gas-phase reaction HCl + Si(OCH3)(OSiH3)3 → Si(OH)(OSiH3)3 + CH3Cl, second reactant: a molecular model of a methoxy group; surface modeled: silica; transition-state theory with Eckart tunneling on PW6B95-D3(BJ)//ωB97X-D3(BJ) (remark: not checked against measurements); log10 of the rate constant in cm³ molecule⁻¹ s⁻¹ (100 °C, high-pressure limit): -45.0; log10 of the rate constant in cm³ molecule⁻¹ s⁻¹ (200 °C, high-pressure limit): -38.4; log10 of the rate constant in cm³ molecule⁻¹ s⁻¹ (300 °C, high-pressure limit): -34.1; log10 of the rate constant in cm³ molecule⁻¹ s⁻¹ (400 °C, high-pressure limit): -31.0
amorphous In-Ga-Zn oxide (In:Ga:Zn = 1:2:1), Ga atom (bonded to 5 O; 3.86 Å from the defect) at an O vacancy holding two H (charge 0; as two H on metals; the missing O was bonded to 1 In, 2 Ga and 1 Zn; nearest metals Zn at 1.9 Å, Ga at 2.0 Å, In at 2.2 Å, Ga at 3.0 Å and Ga at 3.2 Å); LAK on r²SCAN geometries (remark: such values missed their lab check; a learned potential made the glass; includes a lasting rearrangement of the glass); quadrupole coupling C_Q of ⁷¹Ga: 13.2 MHz
*CCNH$_{2}$ → *CCNH + *H on the Ni/Si-terminated NiSi(111) facet; RPBE//rev-vdW-DF2 (remark: not checked against measurements); reaction energy (each species adsorbed separately): -0.24 eV
amorphous Al2O3 with 7.2 OH per nm², MoCl5 adsorbed on a full inhibitor layer of isopropanol (bound by iPrOH + OH* → C3H7O* + H2O; 3.6 per nm²), less one molecule per cell,, 1.11 nm² cell; transition-state theory on HSE06-D3(BJ)//r²SCAN+rVV10 (remark: not checked against measurements; one patch of a glass that a learned potential made; the slab has a lower form; with estimated vibrations); Arrhenius activation energy of molecular desorption (400 °C): 0.89 eV; log10 of the rate constant of molecular desorption in s⁻¹ (250 °C): 10.7; log10 of the rate constant of molecular desorption in s⁻¹ (400 °C): 12.6
wurtzite Al$_{0.67}$Sc$_{0.33}$N doped with 8.33% In on the cation sites, no applied stress, one SQS realization with cell contents Al$_{28}$Sc$_{16}$In$_{4}$N$_{48}$; DFT-PBEsol (remark: not checked against measurements); lattice constant a: 3.296 Å; lattice constant c: 5.061 Å
β-Si$_{3}$N$_{4}$(0001) bearing 6.0 NH$_{2}$ groups and 6.0 NH groups per nm², reaction N-H* + SiMe3(OMe) → N-SiMe3* + MeOH (first ligand exchange), lateral cell area of 1.50 nm²; rev-vdW-DF2//r²SCAN+rVV10 (remark: r2SCAN+rVV10 missed its lab check on barriers); activation barrier (from the adsorbed state): 1.37 eV; transition-state energy (relative to the separated reactants): 0.93 eV; reverse barrier (from the adsorbed products): 0.90 eV; overall barrier (largest rise from any state to a later one, desorption included): 1.37 eV
Si$_{28}$B$_{6}$P$_{4}$O$_{75}$ glass (a borophosphosilicate with Si, B and P in the atomic proportions 14:3:2), one Cl2 molecule, most favorable site in one cell, center to nearest glass atom 2.91 Å before insertion, shortest contact after insertion 2.66 Å for Cl–O; PBE0-D3(BJ) on r²SCAN+rVV10 geometries (remark: not checked against measurements; the glass is a bond-switching model); solution energy (from the free gas, negative if bound): -0.38 eV
monoclinic ZrO2 [P21/c], Cr on Zr's site, net spin 2 μB at charge 0 and 3 μB at charge -1; HISS (remark: this method missed its lab check); transition level above valence band (0/-1): 1.66 eV; transition level below conduction band (0/-1): 4.48 eV
amorphous mixed oxide of indium, gallium and zinc in the atomic proportions 4:1:1, O atom (bonded to 3 In; 2.31 Å from the defect) at an O vacancy holding one H (charge +1; as H on metal; the missing O was bonded to 4 In; nearest metals In at 2.0 Å, In at 2.1 Å, In at 2.2 Å, In at 2.8 Å and In at 3.7 Å); DFT-r2SCAN (remark: such values missed their lab check; a learned potential made the glass); quadrupole coupling C_Q of ¹⁷O: 4.30 MHz; field-gradient asymmetry η: 0.69
amorphous mixed oxide of indium, gallium and zinc in the atomic proportions 10:1:1, O atom (bonded to 4 In; to 3 In without the defect; 2.54 Å from the defect) at an O vacancy holding two H (charge 0; as two H on metals; the missing O was bonded to 3 In and 1 Zn; nearest metals In at 2.1 Å, In at 2.2 Å, Zn at 2.3 Å, In at 3.1 Å and In at 3.2 Å); HSE06 on r²SCAN geometries (remark: such values missed their lab check; a learned potential made the glass; the sign means little, as η is near 1); quadrupole coupling C_Q of ¹⁷O: 1.65 MHz
antipolar orthorhombic (Pbca) ZrO2 with Al on 6.25% of the cation sites and compensating vacancies on 1.56% of the O sites, clamped to the polar phase's (001) plane at +1% biaxial strain, in its own lowest orientation, one quasi-random Zr30Al2O63 cell; r²SCAN+rVV10; mean Bader charge of Al: 2.59 e; mean Bader charge of Zr: 2.69 e; mean Bader charge of O: -1.36 e
non-crystalline InGaZnO$_{4}$, O atom (neighbours Ga at 1.95 Å (which has 4 O), Zn at 2.11 Å (4 O), Zn at 2.17 Å (5 O), In at 2.20 Å (5 O); 2.24 Å from the defect) at an O vacancy (charge +2; the missing O was bonded to 1 In, 1 Ga and 2 Zn; nearest metals Zn at 1.9 Å, Ga at 2.4 Å, Zn at 2.5 Å, In at 2.6 Å and Ga at 3.4 Å); r²SCAN with a full core hole (remark: such values missed their lab check; a learned potential made the glass; includes a lasting rearrangement of the glass); shift of the onset of the O K-edge absorption (relative to the same atom without the defect): 0.31 eV; shift of the centroid of the O K-edge absorption (relative to the same atom without the defect): -0.32 eV